DFT results

With PBE, we obtain for ordered Cd0.2Zn0.8Se [I-4m2] a cell length a of 4.106 angstrom, a c of 29.25 angstrom, a density of 5.176 g/cm^3 and a nearest-neighbor distance averaged over all atoms of 2.505 angstrom.
With PBEsol, we obtain for MnCo4Ni3 [P-4m2] a cell length a of 3.506 angstrom, a c of 6.904 angstrom, a density of 9.135 g/cm^3, a nearest-neighbor distance averaged over all atoms of 2.433 angstrom, a d_min(Co–first shell) of 2.406 angstrom and a longest Co bond length in the first coordination shell of 2.515 angstrom.